With r2SCAN+rVV10, we obtain for magnesium and molybdenum co-doped tetragonal-phase ZrO₂ (P42/nmc), at 6.25% and 6.25% of cation sites, respectively (stress-free, one quasi-random Zr28Mg2Mo2O64 cell) (remark: the tetragonal cell is distorted, and is tetragonal only on average; the cell is held, and may deform if free) an effective frequency of the polar phonons of 231 1/cm.
With r2SCAN+rVV10, we obtain for O-deficient, C-doped tetragonal HfO₂ (P42/nmc) with 1.56% C on anion sites and 1.56% compensating vacancies on O sites (stress-free, Hf32CO62 cell) (remark: the tetragonal cell is distorted, and is tetragonal only on average; the cell is held, and may deform if free; the atoms moved further after the cell was relaxed, which leaves some stress) an effective frequency of the polar phonons of 220 1/cm.